crystal & symmetry & system & method & remark & result \\
\hline
tetragonal TaCu3Zn2 & P4/mmm, No. 123 & V_Ta^0 center, 24-atom supercell, referenced to the pure elements & vdW-DF-C09 & doubtful: it includes the strain energy of another functional's geometry & formation enthalpy 3.00 eV \\
cubic VMo(311) slab & Fd-3m, No. 227 & 11.0-Å-thick slab & mBEEF & - & calculated band gap 0.00 eV \\
FeCo14Ge & P4/mmm & neutral Co vacancy (site 1 of 5), 32-atom cell, from the pure elements & PET-OMat-S (machine-learned potential) & - & formation enthalpy 2.13 eV \\
Ta6Mo5Co & Immm & (001) surface, 13.5 Å film & HISS & - & density of states N(E) averaged over approximately EF ± 0.2 eV 0.516 states/eV per atom \\
tetragonal Ca3Cu2 & P4/mbm, No. 127 & Sc_Ca center (6-fold site), 1 of 18 replaced & PET-OMAD-S (machine-learned potential) & - & energy of substitution 0.23 eV \\
cubic MgY3N & Pm-3m, No. 221 & Mg_Y^0 center, 40-atom supercell, referenced to the pure elements & DFT-PBEsol & - & formation enthalpy 0.95 eV \\
orthorhombic Zr3Co3ZnHg2 & Amm2, No. 38 & - & DFT-PBEsol & - & formation energy from the elements -0.26 eV/atom \\
AuAsTe4 & C2/m & (010) surface, 8.4 Å film & BLYP & - & calculated band gap 0.00 eV \\
orthorhombic Mg2CuNiGe2(010) slab & Ibam, No. 72 & 6.2-Å-thick slab & r²SCAN+rVV10 & - & vacuum work function 3.68 eV \\
monoclinic gold monoiodide (AuI) & C2/m, No. 12 & - & rVV10 & - & mean interlayer spacing ⟨d⟩ 6.310 Å \\
hexagonal LaAgCuZn3 & P-6m2, No. 187 & - & DFT-PBEsol & - & density of states N(E) averaged over approximately EF ± 0.4 eV 0.481 states/eV per atom \\
tetragonal Mg2SiTe4 & I-42m, No. 121 & Bi_Si center, 1 of 8 replaced & PET-OMat-S (machine-learned potential) & - & energy of substitution 0.58 eV \\
orthorhombic Cu2SiSeTe2(010) slab & Cmc21, No. 36 & 3.5-Å-thick slab & BEEF-vdW & - & calculated lowest direct bandgap 1.295 eV \\
rhombohedral CdHgZn3Te5 & R3m, No. 160 & - & Stillinger-Weber (force field) & - & min. optical phonon freq. at Γ (imag. as negative) 27.09 cm⁻¹ \\
monoclinic SrGeN2(001) slab & P21/c, No. 14 & 10.5-Å-thick slab & optB88-vdW & doubtful: it includes the strain energy of another functional's geometry & E_surf 1.34 J/m² \\
HfZrSn & P31m & Na substituting for Hf, 1 in 9 & DFT-PBEsol & - & energy of substitution 1.57 eV \\